First-principles data

Q: What does PBEsol+U give for Zn2SeO (space group #115)?
A: The Debye temperature from elastic constants is 329.4 K.

Task: estimate the EAM (force field) result for TaW7 (space group #12).
Answer: Debye temperature from elastic constants 363.7 K

Task: estimate the MACE-MPA-0 (machine-learned potential) result for Ga6N3P2As (space group #25).
Answer: Debye temperature from elastic constants 354.9 K

Task: estimate the r2SCAN result for La6Zn4CdSi (space group #65).
Answer: Debye temperature from elastic constants 221.4 K